Computed values

bare Al(111) substrate, ordered monolayer of the amine C8H19N (R-NH2 → RNH2*, R = octyl), surface density 4.84 molecules per nm², 1 in each cell / optB88-vdW on rev-vdW-DF2 geometries (remark: not checked against measurements; noisy by about 0.05 eV) / surface work function prior to functionalisation 4.26 eV
bare W(110), ordered monolayer of the carboxylic acid C7HF5O2 (R-COOH → RCOO* + ½ H2, R = pentafluorophenyl), 3.54 molecules per nm², 2 per cell / optB88-vdW on rev-vdW-DF2 geometries (remark: not checked against measurements; noisy by about 0.05 eV) / surface work function prior to functionalisation 5.06 eV
bare Ir(111) substrate, ordered monolayer of the phosphonic acid C18H39O3P (R-PO(OH)2 → RPO3* + H2, R = octadecyl), surface density 5.24 molecules per nm², 1 in each cell / optB88-vdW on rev-vdW-DF2 geometries (remark: not checked against measurements; noisy by about 0.05 eV) / surface work function prior to functionalisation 5.77 eV
bare Ti(0001), ordered monolayer of the carboxylic acid C11H5F17O2 (R-COOH → RCOO* + ½ H2, R = 1H,1H,2H,2H-perfluorodecyl), 3.37 molecules per nm², 1 per cell / rev-vdW-DF2 (remark: not checked against measurements; r2SCAN+rVV10's magnetism here may be an artefact) / surface work function prior to functionalisation 4.59 eV
bare Mo(110) substrate, ordered monolayer of the carboxylic acid C12H25NO2 (R-COOH → RCOO* + ½ H2, R = 11-aminoundecyl), surface density 3.58 molecules per nm², 1 in each cell / BEEF-vdW on rev-vdW-DF2 geometries (remark: not checked against measurements) / surface work function prior to functionalisation 4.79 eV
bare CoSi2(111), ending in a Si-Co-Si trilayer, ordered monolayer of the thiol C18H38S (R-SH → RS* + ½ H2, R = octadecyl), surface density 4.1 molecules per nm², 2 in each cell / optB88-vdW on rev-vdW-DF2 geometries (remark: not checked against measurements; noisy by about 0.05 eV) / surface work function prior to functionalisation 5.32 eV
Ta-terminated (0001) face of θ-TaN, ordered monolayer of the phosphonic acid C10H6F17O3P (R-PO(OH)2 → RPO3H* + ½ H2, R = 1H,1H,2H,2H-perfluorodecyl), surface density 3.36 molecules per nm², 1 in each cell / BEEF-vdW on rev-vdW-DF2 geometries (remark: not checked against measurements) / surface work function prior to functionalisation 5.25 eV
bare Ag(111), ordered monolayer of the alkyne C10H18 (R-C≡CH → RCC* + ½ H2, R = octyl), 4.63 molecules per nm², 1 per cell / optB88-vdW on rev-vdW-DF2 geometries (remark: not checked against measurements; noisy by about 0.05 eV) / surface work function prior to functionalisation 4.78 eV
bare Cu(110), ordered monolayer of the carboxylic acid C7H6O2 (R-COOH → RCOO* + ½ H2, R = phenyl), 3.72 molecules per nm², 1 per cell / BEEF-vdW on rev-vdW-DF2 geometries (remark: not checked against measurements) / surface work function prior to functionalisation 4.66 eV
adsorbate-free β-phase Mo2N(001), ordered monolayer of the carboxylic acid C7H6O2 (R-COOH → RCOO* + ½ H2, R = phenyl), surface density 3.69 molecules per nm², 2 in each cell / BEEF-vdW on rev-vdW-DF2 geometries (remark: not checked against measurements; r2SCAN+rVV10's magnetism here may be an artefact) / surface work function prior to functionalisation 4.06 eV
bare Ru(0001) substrate, ordered monolayer of the carboxylic acid C12H25NO2 (R-COOH → RCOO* + ½ H2, R = 11-aminoundecyl), surface density 4.54 molecules per nm², 2 in each cell / optB88-vdW on rev-vdW-DF2 geometries (remark: not checked against measurements; noisy by about 0.05 eV) / surface work function prior to functionalisation 5.32 eV
bare Ta(110), ordered monolayer of the phosphonic acid C4H11O3P (R-PO(OH)2 → RPO3* + H2, R = butyl), 3.72 molecules per nm², 2 per cell / optB88-vdW on rev-vdW-DF2 geometries (remark: not checked against measurements; noisy by about 0.05 eV) / surface work function prior to functionalisation 4.99 eV